K1 Mg2 Rb3 Sn2 (Pm, #6) by r²SCAN -> zz component of the K electric-field-gradient tensor in its principal axis system -0.99 ×10²¹ V/m², K quadrupolar asymmetry parameter ηQ 0.59, magnitude of e²qQ/h at the K site 1.45 MHz, highest pure quadrupole resonance frequency of potassium 0.764 MHz, zz component of the Mg electric-field-gradient tensor in its principal axis system -4.03 ×10²¹ V/m², Mg quadrupolar asymmetry parameter ηQ 0.09
Ag4Au3Ga2 (C2/m) by r²SCAN -> lightness (L*) 90, a* coordinate in CIELAB color space -1, CIELAB b* 6, C* (CIELAB color) 6
Ba5 Se6 Y1 (C2/m, #12) by r²SCAN+rVV10 -> shortest Y–Se bond length 2.97 angstrom, shortest Ba–Se bond length 3.22 angstrom
Co5 Ge7 (I4mm, #107) by r²SCAN -> interband ε2 at 3 eV 15, interband ε2 at 5 eV 19
Be2 Cs1 F8 Mo1 (R-3, #148) by r²SCAN+U -> μ_Mo 1.78 Bohr magnetons
In1 Pd4 Sc2 Sn1 (R-3m, #166) by r²SCAN -> reflectivity at 450 nm 34 %, reflectivity at 550 nm 35 %, reflectivity at 633 nm 55 %, reflectivity at 650 nm 59 %
As4 Ca3 In2 (C2/c, #15) by r²SCAN+rVV10 shifted to the HSE06 gap -> static index of refraction (electronic only) 3.13, ε∞ 9.77, RI at 589 nm 3.82, birefringence in the long-wavelength limit 0.119, optical anisotropy Δn (589 nm) 0.282, photon energy at which the direct absorption coefficient reaches 1 μm⁻¹ 1.55 eV
Ba3In4Bi2 (C2/m) by r²SCAN+rVV10 -> elastic stiffness constant C11 44.8 GPa, elastic stiffness constant C12 31.9 GPa, elastic stiffness constant C13 7.9 GPa, elastic stiffness constant C22 72.4 GPa, elastic stiffness constant C23 24.9 GPa, elastic stiffness constant C33 64.3 GPa
Cu4 Ni1 Y5 (P4/mmm, #123) by r²SCAN -> lightness (L*) 69, a* coordinate in CIELAB color space 4, CIELAB b* 6, C* (CIELAB color) 7
Co1 Fe1 Ir1 Ni1 (Pmmm, #47) by r²SCAN -> DOS at EF with SOC 0.80 per eV per atom, spin-orbit-corrected cohesive energy E_coh 5.13 eV atom⁻¹
K2Cu(SeO4)2 (P-1) by r²SCAN+U -> calculated energy gap 2.46 eV
lutetium scandium oxide (LuScO3) (P63/mmc, #194) by r²SCAN -> G-modulus 76.8 GPa, Young's modulus (Y) 200 GPa, ν 0.31, density ρ 6.80 g cm⁻³, modulus of hydrostatic compression 170 GPa, universal anisotropy factor AU 0.10